## MgCo6Sn6 (space group P6/mmm)
DFT (PBEsol) results
volume: 15.6 Å³/atom